[rSCAN] hexagonal YCl3 in P6_3/m, hexagonal: effective mass of electrons = 1.28 m_0
[vdW-DF-cx] orthorhombic Zr2LaKO6 in Amm2, orthorhombic: effective mass of electrons = 0.70 m_0
[LDA] orthorhombic BiZnBa2Sb in Ima2, orthorhombic, +2.4% biaxial strain parallel to (100), zero out-of-plane strain: effective mass of electrons = 0.68 m_0
[PBE] rhombohedral LuYO3 in R32, rhombohedral, +1% biaxial strain parallel to (11-20): effective mass of electrons = 0.42 m_0
[optB88-vdW] tetragonal PbSnCs2Cl6 in P4/mmm, tetragonal: effective mass of electrons = 0.24 m_0
[LDA] orthorhombic AlGa2N3 in Cmc2_1, orthorhombic, -2.4% biaxial strain parallel to (001): effective mass of electrons = 0.25 m_0
[LDA] trigonal GeBi4Te7 in P-3m1, trigonal, +3% biaxial strain parallel to (0001) (remark: doubtful: the gap is so narrow that the bands may be inverted): effective mass of electrons = 0.11 m_0 [lab value: GeBi4Te7 (P-3m1): electron mass 0.27 m_e (conductivity mass, strongly degenerate n-type, reflectivity)]
[PBE+U] CdVAsO6 in P-1: effective mass of electrons = 2.18 m_0
[PBE+D3(BJ)] monoclinic B3Al2As5 in C2, monoclinic: effective mass of electrons = 0.36 m_0
[LDA (VWN)] MoSTe, sheet, -2% uniaxial strain along a shortest lattice vector (remark: doubtful): effective mass of electrons = 0.66 m_0
[PW91] K3MoBr6 in Fm-3m (remark: doubtful): effective mass of electrons = 1.75 m_0
[optB88-vdW] trigonal HfIn2MgO6 in P-3m1, trigonal, +1.5% [11-20] uniaxial strain: effective mass of electrons = 0.31 m_0